InZr2N MAX phase, +1% biaxial strain in the (11-20) plane | r²SCAN | a-axis length: 3.311 Å | lattice constant c: 15.05 Å | crystal density: 7.295 g/cc | average distance from each atom to its closest neighbor: 2.493 Å | distance from zirconium to the closest atom in its first coordination shell: 2.275 Å | maximum first-shell Zr–neighbour separation r_max: 2.294 Å; vs measured: unstrained InZr2N (MAX phase, P63/mmc): a = 3.27, c = 14.83 Å; unstrained InZr2N (hexagonal, P63/mmc): density 7.53 g/cm³ (X-ray density)